Calculated properties

DFT-PBEsol predicts that a (112̄0)-oriented hexagonal cobalt surface (P6₃/mmc) (16.0 Å slab, relaxed in the 1×1 cell, cut between atomic planes 1.23 Å apart, for the Co atom 1.10 Å below the outermost atom) has an outward relaxation relative to the bulk-terminated position of 0.04 Å, a lateral atomic relaxation from the bulk-truncated position of 0.01 Å, a Bader charge of -0.05 e, a minimum Co-Co distance of 2.365 Å and an on-site magnetic moment m of 1.64 μ_B.

one-shot HSE06 on r²SCAN+rVV10 orbitals and geometries gives a freestanding ZrO₂ membrane with (112) faces and 8 cation layers, derived from the tetragonal P42/nmc polymorph (indexed on a 3.6 × 3.6 × 5.2 Å cell, with 3 NH3 taken up on each face per 37 Å² cell) (remark: not checked against measurements; the bare film is only metastable; it may have no barrier to the lower form; some molecules are loosely bound and turn easily; sensitive to the arrangement of H; only metastable) a ΔIP vs. bare film (bulk VBM reference, mean of both surfaces) of -1.59 eV.